First-principles data

| compound | symmetry | case | experiment | theory | remark | result |
|---|---|---|---|---|---|---|
| rhombohedral Cd7In3Rb3Sb13Tl | #160 | - | - | r2SCAN+rVV10 | - | formation energy -0.2 eV per atom |
| HgZn2S3 | Fdd2 | - | - | AMSET without the carriers' screening of phonons (r2SCAN's bands fitted to HSE06's, with spin-orbit coupling) | - | electron mobility at 600 K (AMSET) 68 cm²/(V s); (S²σ)_max (n-type, T = 600 K, AMSET) 3.1 μW/(cm K²); Seebeck coefficient calculated with AMSET at 600 K and an electron concentration of 10¹⁹ cm⁻³ -179 μV K⁻¹; peak n-type ZT at 600 K with an assumed lattice thermal conductivity 0.16; AMSET electron mobility along the second-best axis at 600 K 65 cm²/(V s); Fröhlich scattering rate for electrons in the pristine material at 600 K 128.3 per ps |
| SrHf3S6 | C2/m | (130) surface | - | r2SCAN+rVV10 | - | WF 3.8 eV |
| rhombohedral La2NiOs3 | #166 | - | - | fully quasi-harmonic phonons in HSE06 (with r2SCAN's k-mesh correction) | - | HSE06 fully quasi-harmonic mean linear CTE at 300 K 9.2 10⁻⁶/K |
| rhombohedral AlHgSbTe | #160 | - | - | r2SCAN+rVV10 | - | crystal density 6.26 g/cm3; E_coh 2.66 eV per atom |
| Ba10Mg2Al2OsTa2W3O30 | Immm | - | - | r2SCAN+U | - | shear modulus 92 GPa; Young's modulus 231 GPa |
| NaV2O5 | Pmmn | - | - | r2SCAN+U | - | formation energy -2.4 eV per atom |
| CuHgCdInTe4 | I-4 | - | - | DFT (r2SCAN) | - | calculated Eg^dir 0.31 eV |
| hexagonal CCa2N2O3Si | #189 | (10-10) surface | - | DFT (r2SCAN) | - | surface energy per unit area 0.8 J/m^2 |
| monoclinic F4H7Mg6NO10 | #4 | - | - | hybrid DFT (HSE06) | - | calculated bandgap energy 3.5 eV |
| trigonal boron oxide (B2O3) | #152 | - | B2O3 (amorphous): optical gap 7.2 eV | DFT (r2SCAN) | - | calculated bandgap energy 7.0 eV |
| trigonal AsIn6P5 | #157 | - | - | r2SCAN+rVV10 | - | crystal density 4.91 g/cm3; ΔE vs. competing phases 7 meV/atom; E_coh 3.40 eV per atom |
| Nb4NiGe | I422 | - | - | DFT (r2SCAN) | - | direction-averaged CLTE at 300 K (full QHA with r2SCAN) 7.0 10⁻⁶/K; fraction of the positive contribution to thermal expansion canceled by modes with negative Grüneisen parameters at 300 K (r2SCAN) 0.00 %; absolute deviation from 8 × 10⁻⁶/K of the average CLTE between 300 and 1000 K, calculated with r²SCAN 0.8 10⁻⁶/K |
| tetragonal Ge4Ru4Sc | #139 | - | - | DFT (r2SCAN) | - | formation energy -0.4 eV per atom |
| cubic Ni7Pt | #225 | (110) surface | - | DFT (r2SCAN) | - | WF 4.6 eV |
| Li4B3C5 | P-6m2 | - | - | DFT (r2SCAN) | - | intrinsic resistivity at 300 K 14 μΩ-cm |
| CdZnSbAs | P21/c | - | - | Boltzmann equation in r2SCAN | without scattering by electrons | max/min LTC anisotropy at 300 K (DFT-r2SCAN + BTE) 1.43; r2SCAN BTE phonon thermal conductivity κph in the direction of poorest heat conduction at 300 K 1.02 W/(m·K); κl,avg (300 K, phonon BTE, r2SCAN) 1.29 W/(m·K) |
| Pb7Bi4Se13 | C2/m | - | - | Boltzmann equation in r2SCAN+rVV10 | - | wave-like tunneling fraction of the lattice thermal conductivity at 300 K from the Boltzmann transport equation with r2SCAN 42.00 %; max/min LTC anisotropy at 300 K (DFT-r2SCAN + BTE) 2.59; r2SCAN BTE phonon thermal conductivity κph in the direction of poorest heat conduction at 300 K 0.36 W/(m·K); average phonon broadening relative to mode frequency at 300 K from the BTE with the r2SCAN functional 6.30 %; κl,avg (300 K, phonon BTE, r2SCAN) 0.64 W/(m·K) |
| AgBr2 | P4/nmm | - | - | r2SCAN, for the best-conducting or the mean polarisation | - | photon energy at which the imaginary part of the interband dielectric function reaches 1 (highest-conductivity polarization or polarization average) 3.57 eV; energy of the first plasmon for the polarisation of highest conductivity or averaged over polarisations 2.72 eV |
| rhombohedral MoNS | #166 | - | - | DD-r2SCANH with spin-orbit coupling | - | Eg^dir − Eg (DD-r2SCANH) 0.11 eV |
| orthorhombic B4ReTc | #59 | - | - | DFT (r2SCAN) | - | bulk modulus K 338 GPa |
| orthorhombic B4TaZr | #71 | (112) surface | - | DFT (r2SCAN) | - | surface energy per unit area 2.2 J/m^2 |
| tetragonal HZO (HfZrO4) | #119 | - | - | DFT (r2SCAN) | - | net spin moment 0.0 μ_B/atom |
| rhombohedral B2F11MgSb | #146 | - | - | r2SCAN+rVV10 | - | formation energy -3.1 eV per atom |